DFT results

Compound; System; Method; Remark; Step-edge dipole p_step per unit cell along the step (positive if the work function drops) [D]
NiSi2 (nickel disilicide); open step edge parallel to [11-2] between (111) terraces, CaF₂ structure, non-reconstructed, from vicinal (597) with monolayer steps separated by 13.3 Å terraces, complete Si–Ni–Si sandwich on top, step-edge termination with the third lowest PBEsol energy midway between the Si-rich and Ni-rich limits, fewest neighbors on Ni (4), 1 fewer Si per edge repeat than bulk and terraces account for; RPBE on rescaled PBEsol geometries; "rough, as it depends on the slab's thickness; such dipoles came out smaller than the few measured ones"; 0.061